Calculated properties

[r²SCAN+rVV10] amorphous SiO2 surface with 1.4 free OH/nm², etch step (*O)2Si(OH)2 + H2O(g) → (*O)Si(OH)3 + *OH (H2O breaking the Si-O back bond, with a neighbouring group of the surface as the proton's relay; once the site has reacted with 1 H2O), initial coordination shell of the reacting Si: 4 O at 1.61, 1.63, 1.63 and 1.64 Å, scissile bond 1.63 Å, supercell area 1.45 nm² (remark: one patch of a glass that a learned potential made; one site of one small amorphous model; other bonds change too; the saddle covers only a later part of the step; the surface is metastable, as it has a lower form): zero-point correction to the activation barrier (from the adsorbed state) = 0.01 eV, zero-point correction to the transition-state energy (relative to the separated reactants) = 0.12 eV
[r²SCAN+rVV10] clean Ge(111)-2×2 with adatoms, reaction Al(CH3)3(g) → Al(CH3)2* + CH3* (dissociative adsorption; Al(CH3)2 goes to the Ge rest atom and CH3 to the Ge adatom) at an adatom and the nearest rest atom (bare Ge and bare Ge), 1.66 nm² cell: zero-point correction to the activation barrier (from the adsorbed state) = -0.01 eV, zero-point correction to the transition-state energy (relative to the separated reactants) = 0.00 eV, zero-point correction to the adsorption energy before reaction = 0.01 eV, zero-point correction to the reaction energy (from the separated reactants to the product) = 0.04 eV
[r²SCAN+rVV10] (0001) surface of β-Si3N4 terminated by NH2 (6.0 nm⁻²) and NH (6.0 nm⁻²), etch step (*N)2(*NH)SiH + HF(g) + H2O(g) → (*N)2(*NH)SiF + H2(g) + H2O(g) (HF replacing H, with H2O as the proton's relay), 1.50 nm² surface cell: zero-point correction to the activation barrier (from the adsorbed state) = -0.06 eV, zero-point correction to the co-adsorption energy of both molecules before reaction = 0.14 eV